Mn + Rh system (two neutral atoms in free space), lowest-energy state found, classical scattering from the repulsive branch, as a function of c.m. collision energy | scalar-relativistic LDA (remark: not checked against measurements) | cross section for momentum transfer at an energy of 100 eV: 3.62 Å² | cross section for momentum transfer at an energy of 300 eV: 2.37 Å² | cross section for momentum transfer at an energy of 1000 eV: 1.36 Å² | cross section for momentum transfer at an energy of 3000 eV: 0.725 Å²
hydroxylated bixbyite In2O3(111), with 3.4 bridging OH per nm², etch step HF(g) → F (on 1 In) + H (on 1 O) (HF splitting its H-F bond, starting over In and O), computational cell spanning 1.78 nm² in the surface plane | r²SCAN+rVV10 (remark: not checked against measurements; no saddle was found; the barrier from the intact adsorbed state is unknown) | activation barrier with respect to the path's initial configuration: 0.00 eV
3-cation-layer free-standing (110) slab of NaCl-type GaN (Fm-3m), unpassivated | r²SCAN+rVV10 (remark: not checked against measurements) | mean bond length of surface nitrogen with 4 cation neighbours: 2.08 Å | Bader partial charge averaged over surface nitrogen atoms bridging 4 cations: -1.37 e
amorphous In-Ga-Zn oxide (In:Ga:Zn = 2:2:1), In atom (bonded to 6 O at 2.05 to 2.31 Å), defect-free, quenched sample 2 | r²SCAN with semicore states (remark: such values missed their lab check, which had only other elements; a learned potential made the glass) | C_Q(¹¹⁵In): 204 MHz
H interstitial in amorphous In-Zn-O (In:Zn = 1:1), 162-atom supercell, sample 5, E_F at the CBM, referenced to ½H2 | r²SCAN (remark: a learned potential made the glass; not checked against measurements) | formation energy of the energetically most favourable site, charge +1: -1.61 eV | formation energy E_f at the most favorable site for charge -1, with the -1 state restricted to the hydride: 0.82 eV
gas-phase ligand exchange CoCp2 + AlH3 → CoHCp + AlH2Cp | collision-limit rate theory on PBE0-D3(BJ)//ωB97X-D3(BJ) (remark: not checked against measurements; no saddle was found, and the real rate may be far lower; needs a change of spin, so may be far slower) | log10 of an upper bound on the rate constant in cm³ molecule⁻¹ s⁻¹ (100 °C, quartet path, high-pressure limit): -15.3 | log10 of an upper bound on the rate constant in cm³ molecule⁻¹ s⁻¹ (200 °C, quartet path, high-pressure limit): -13.3 | log10 of an upper bound on the rate constant in cm³ molecule⁻¹ s⁻¹ (300 °C, quartet path, high-pressure limit): -12.0 | log10 of an upper bound on the rate constant in cm³ molecule⁻¹ s⁻¹ (400 °C, quartet path, high-pressure limit): -11.1
gas-phase formation of SiH2IN(CH3)2 and H2 from SiH3N(CH3)2 and HI by protonolysis | PBE0-D3(BJ)//ωB97X-D3(BJ) (remark: the same calculation in ωB97M-V missed its lab check on activation energies) | activation enthalpy ΔH‡ at 298 K for the singlet pathway from isolated reactants: 85.3 kJ/mol
AlHCl2(ads) → AlHCl(ads) + Cl(ads) on NiAl(110) with mixed Al/Ni termination | harmonic transition-state theory on rev-vdW-DF2 (remark: this method missed its lab check on barriers; no saddle was found on the path) | log₁₀ of the forward rate constant k_f (s⁻¹) at 200 °C: 8.5 | log₁₀ of the forward rate constant k_f (s⁻¹) at 300 °C: 9.4 | log₁₀ of the forward rate constant k_f (s⁻¹) at 400 °C: 10.1 | log10 of the reverse reaction rate per site in s⁻¹ at unit coverages and 300 °C: 13.1 | log10 of the fraction of gas-phase collisions with the surface that lead to reaction at 300 °C: 0.0
wurtzite GaN co-doped with Zn (12.5% of cation sites) and Hf (12.5% of cation sites), no applied stress, one SQS realization with cell contents Ga36Zn6Hf6N48, uniformly poled (one domain) | r²SCAN+rVV10 | clamped-ion piezoelectric constant e33: -0.89 C m⁻² | relaxed-ion minus clamped-ion piezoelectric constant e33: 2.36 C m⁻² | clamped-ion elastic stiffness C33: 416 GPa
CH3 on Ru(10-15), 1.35 nm² of surface per periodic cell | rev-vdW-DF2 (remark: at best metastable in rev-vdW-DF2) | work function at a coverage of 11.8 per nm²: 4.62 eV | layer-averaged Bader charge of the adsorbates at a surface density of 11.8 nm⁻²: -0.25 e
Xe-graphene system (single atom, defect-free sheet, no substrate) | transition-state theory on rev-vdW-DF2 on r²SCAN+rVV10 geometries (remark: not checked against measurements; bonds of the sheet break open; rough, by a factor of ten or more; no tunnelling) | log10 of the crossing frequency in s⁻¹ through a single pore from the gas at 1 bar, 25 °C: -318.2 | log10 of the crossing frequency in s⁻¹ through a single pore from the gas at 1 bar, 400 °C: -137.9
hydrogenated amorphous silicon carbonitride (SiCN:H) with 39% H (modelled as Si36N22C28H54), one Kr atom, at one cell's lowest site, centred 2.97 Å from the nearest atom of the undisturbed glass, closest contact Kr to H 2.97 Å | r²SCAN+rVV10 (remark: not checked against measurements; the glass is a bond-switching model) | binding energy of the dissolved species in the host (free gas as zero, negative if bound): -0.33 eV | zero-point vibrational energy (ZPVE) correction to the solution energy: 0.01 eV
amorphous SiO2 with 4.1 OH per nm², tris(acetylacetonato)iridium adsorbed on a full inhibitor layer of (dimethylamino)trimethylsilane (bound by SiMe3(NMe2) + H* → SiC3H9* + C2H7N; 2.8 per nm²), less one molecule per cell,, 1.45 nm² cell, gas at 10 Pa | transition-state theory on rev-vdW-DF2//r²SCAN+rVV10 (remark: not checked against measurements; one patch of a glass that a learned potential made; the slab has a lower form; with estimated vibrations) | log10(θ) at adsorption-desorption equilibrium for the intact molecule, 250 °C, reactions ignored: -9.3
LaRh2B2C (I4/mmm), r2SCAN-relaxed structure | PBEsol + Boltzmann transport with a constant mean free path (remark: not checked against measurements) | three-axis-averaged transverse orbital Δρ/ρ(0) at Bℓ = 100 T nm (ℓ the mean free path): 1.0 % | three-axis-averaged transverse orbital Δρ/ρ(0) at Bℓ = 1000 T nm (ℓ the mean free path): 27 % | orbital Δρ/ρ (B ∥ I, three-axis average, Bℓ = 100 T nm): 0.24 % | orbital Δρ/ρ (B ∥ I, three-axis average, Bℓ = 1000 T nm): 7.2 %
H/Si(110) at a coverage of one H on every top-layer Si atom, etch step (*Si)(*SiH)2SiH + HF(g) + H2O(g) → (*Si)(*SiH)2SiF + H2(g) + H2O(g) (HF replacing H, with H2O as the proton's relay), computational cell spanning 1.25 nm² in the surface plane | HSE06-D3(BJ)//r²SCAN+rVV10 (remark: its k-points omit Γ, so the gap may be too wide) | computed electronic gap of the starting thin slab model, counting surface states: 2.51 eV | E_HOMO − E_vac of the slab before reaction: -5.54 eV | LUMO level of the slab before the etch step (E_vac = 0): -3.03 eV | computed energy gap E_g of the thin slab with its surface states at the transition state: 2.44 eV | computed thin-slab band gap including surface states after the reaction step and removal of any gaseous product: 2.51 eV | vacuum-referenced energy of the slab's highest occupied state after reaction and desorption of any volatile product: -5.70 eV
bixbyite yttria, N on the O site paired with Ge on the Y site (NO–GeY), charge +4, C1 symmetry, atom: the defect's N, with 2 O, 1 Ge and 2 Y as neighbours | r²SCAN | largest eigenvalue of the on-site force-constant matrix (all other atoms held fixed): 31.4 eV/Å² | on-site force constant along the intermediate principal axis (all other atoms fixed): 17.8 eV/Å² | self-force constant along the softest principal axis with the rest of the lattice frozen: 13.7 eV/Å²